Computed values

Calculations on the reaction O-H* + MoO2Cl2 → O-MoO2Cl* + HCl at a full inhibitor layer of 2,2,6,6-tetramethyl-3,5-heptanedione (enol) (bound by Hthd + OH* → C11H19O2* + H2O; 1.8 per nm²), less one molecule per cell, on OH-terminated amorphous Al2O3 (7.2 OH nm⁻²) (1.11 nm² cell, gas at 10 Pa) with transition-state theory on optB88-vdW//r2SCAN+rVV10 (remark: not checked against measurements; one patch of a glass that a learned potential made; the slab has a lower form; with estimated vibrations) yield a log10 of the net rate per site in s⁻¹, ignoring competing reactions (250 °C) of 4.2, a log10 of the net rate per site in s⁻¹, ignoring competing reactions (400 °C) of 4.2 and a log10 of the net rate per site in s⁻¹, ignoring competing reactions (550 °C) of 4.1.

With transition-state theory on rev-vdW-DF2//r2SCAN+rVV10, we obtain for the reaction O-H* + HfCl4 → O-HfCl3* + HCl at a full inhibitor layer of acetic acid (bound by AcOH + OH* → C2H3O2* + H2O; 3.4 per nm²) on OH-terminated amorphous SiO2 (4.1 OH nm⁻²) (1.45 nm² cell, gas at 10 Pa) (remark: not checked against measurements; one patch of a glass that a learned potential made; the slab has a lower form; with estimated vibrations) a log10 of the net rate per site in s⁻¹, ignoring competing reactions (150 °C) of -1.4, a log10 of the net rate per site in s⁻¹, ignoring competing reactions (250 °C) of -1.1 and a log10 of the net rate per site in s⁻¹, ignoring competing reactions (350 °C) of -1.1.

Calculations on the reaction O-H* + Ru(dmbd)(CO)3 → O-Ru(CO)3(dmbd·H)* (Ru(dmbd)(CO)3 = tricarbonyl(2,3-dimethylbutadiene)ruthenium) on β-Si3N4(0001) slab carrying 6.0 OH and 6.0 NH surface groups per nm² (1.50 nm² cell, gas at 10 Pa) with transition-state theory on HSE06-D3(BJ)//r2SCAN+rVV10 (remark: r2SCAN+rVV10 missed its lab check on sticking probabilities; the product can fall back, so it assumes a further step that takes 1 s; the saddle may be that of another motion; the slab has a lower form) yield a log10 of the net rate per site in s⁻¹, ignoring competing reactions (150 °C) of -11.9, a log10 of the net rate per site in s⁻¹, ignoring competing reactions (250 °C) of -12.5, a log10 of the net rate per site in s⁻¹, ignoring competing reactions (350 °C) of -12.9 and a log10 of the net rate per site in s⁻¹, ignoring competing reactions (450 °C) of -13.2.

Calculations on the reaction MoF6 → MoF5* + F* at a full inhibitor layer of acetic acid (bound by AcOH → C2H3O2* + ½ H2; 7.4 per nm²) on bare W(110) (1.48 nm² cell, gas at 10 Pa) with transition-state theory on r2SCAN+rVV10 (remark: not checked against measurements; a higher saddle may lie on the way; each molecule is taken to wait as the bound ion; the adsorbed precursor is ionized, so this holds only at about one per cell; the inhibitors move aside, over an unknown barrier; with estimated vibrations) yield a log10 of the net rate per site in s⁻¹, ignoring competing reactions (250 °C) of -23.0, a log10 of the net rate per site in s⁻¹, ignoring competing reactions (400 °C) of -15.3 and a log10 of the net rate per site in s⁻¹, ignoring competing reactions (550 °C) of -11.8.

With transition-state theory on r2SCAN+rVV10, we obtain for the reaction HfCp2Cl2 → C10H9Cl2Hf* + H* (by C-H scission; HfCp2Cl2 = dichlorobis(cyclopentadienyl)hafnium) at a full inhibitor layer of acetylacetone (enol) (bound by Hacac → C5H7O2* + ½ H2; 2.5 per nm²) on bare Ru(0001) (1.57 nm² cell, gas at 10 Pa) (remark: not checked against measurements; an unconfirmed saddle; assumes that the H is carried off; the inhibitors move aside, over an unknown barrier; with estimated vibrations) a log10 of the net rate per site in s⁻¹, ignoring competing reactions (150 °C) of -9.3, a log10 of the net rate per site in s⁻¹, ignoring competing reactions (250 °C) of -7.8 and a log10 of the net rate per site in s⁻¹, ignoring competing reactions (350 °C) of -6.8.

Calculations on the reaction MoO2Cl2 → MoO2Cl* + Cl* at a full inhibitor layer of HCOOH (bound by HCOOH → CHO2* + ½ H2; 5.6 per nm²) on bare (100) face of TiN (1.78 nm² cell, gas at 10 Pa) with transition-state theory on r2SCAN+rVV10 (remark: not checked against measurements; from a constrained structure, not a true saddle; other bonds change too; the inhibitors move aside, over an unknown barrier; the product can fall back, so it assumes a further step that takes 1 s; with estimated vibrations) yield a log10 of the net rate per site in s⁻¹, ignoring competing reactions (250 °C) of -14.9, a log10 of the net rate per site in s⁻¹, ignoring competing reactions (400 °C) of -14.6 and a log10 of the net rate per site in s⁻¹, ignoring competing reactions (550 °C) of -14.5.